First-principles data

When rhombohedral Au4Cd (R-3m) is calculated with DFT (PBE), the formation energy from the elements is -0.03 eV per atom.